Calculated properties

process H2O2 + Ge(SiH3)(OSiH3)3 → H2O + Ge(OSiH3)4 in the aqueous phase, non-ionized species at 1 mol·L⁻¹ in pure water, solvent not modeled explicitly | DLPNO-CCSD(T)/CBS//B3LYP-D4 plus ωB97M-V/SMD solvation (remark: checked against only a few measurements) | ΔG at 25 °C: -442.5 kJ/mol
CH3COOH(aq) + SiF(NH2)2(NHSiH3)(aq) → SiF(NH2)2(OC(O)(CH3))(aq) + SiH3(NH2)(aq), non-ionized species at 1 mol·L⁻¹ in pure water, solvent not modeled explicitly | DLPNO-CCSD(T)/CBS//B3LYP-D4 plus ωB97M-V/SMD solvation (remark: checked against only a few measurements) | ΔG at 25 °C: -17.0 kJ/mol